Q: What does DFT-PBE give for BaAl4 in No. 139?
A: The density of states within about 0.4 eV of the Fermi energy is 0.292 states/eV per atom.

Task: estimate the AM05 result for a neutral N interstitial in Zr3CN in R3c (30-atom cell).
Answer: density of states within about 0.4 eV of the Fermi energy 0.508 states/eV per atom